{"compound": "SrAl4O7", "space_group": "C2/c", "system": "As substituting for O (site 1 of 4), 1 in 28", "method": "SCAN+rVV10", "remark": "doubtful: it includes the strain energy of another functional's geometry", "substitution energy E_sub [eV]": 8.2}
{"compound": "orthorhombic calcium yttrium lutetium oxide (CaYLuO4)", "space_group": "Cmc21", "method": "r²SCAN", "electron effective mass [m₀]": 0.76}
{"compound": "AgAlTe2", "space_group": "I-42d", "system": "Lu substituting for Ag, 1 in 10", "method": "GGA-PBEsol", "remark": "doubtful", "substitution energy E_sub [eV]": 0.8}
{"compound": "PrBi2O4I", "space_group": "P4/mmm", "system": "neutral O vacancy, 32-atom cell", "method": "GGA-PBEsol", "average nearest-neighbor outward relaxation at the defect site [Å]": -0.035, "maximum displacement of a host atom from its unrelaxed position [Å]": 0.134}
{"compound": "monoclinic ZrHfSSe3", "space_group": "Cm", "system": "sheet, N = 2 layers", "method": "HSE06+D3", "cleaving energy [J/m^2]": 0.3}
{"compound": "monoclinic NiB2O4", "space_group": "C2/c", "method": "GW (G₀W₀@HSE06)", "remark": "not the ground state", "computed max. energy gap near EF [eV]": 7.416, "computed highest occupied to lowest unoccupied eigenvalue gap [eV]": 7.416}
{"compound": "cubic MgBa2SeO6", "space_group": "Fm-3m", "method": "SevenNet-l3i5 (machine-learned potential)", "G_VRH [GPa]": 70.45, "E_Hill [GPa]": 176.6, "C11 [GPa]": 177.5, "C12 [GPa]": 90.38, "C44 [GPa]": 97.25, "ν (Hill average)": 0.254}
{"compound": "cerium oxide (CeO2)", "system": "(111) film, approximately 9 Å thick, with S on the outermost O sites", "method": "r²SCAN", "electron affinity χ [eV]": 6.6}
{"compound": "monoclinic ordered InAs0.5Sb0.5", "space_group": "Pm", "system": "Va_In× (site 3 of 6), 24-atom simulation cell", "method": "TM", "computed highest occupied to lowest unoccupied eigenvalue gap [eV]": 0.000}
{"compound": "Zr6PdSe2", "space_group": "P-62m", "method": "GGA-PBEsol", "formation energy [eV per atom]": -0.8}
{"compound": "monoclinic Al2CuSe3I", "space_group": "Cm", "method": "r²SCAN", "direction-averaged hole mass mh (harmonic mean) [m₀]": 1.097}
{"compound": "Hf4NiSi", "space_group": "P4/mcc", "system": "(101) surface, 4.0 Å film", "method": "HSE", "remark": "doubtful: it includes the strain energy of another functional's geometry", "surface energy per unit area [J/m^2]": 2.0}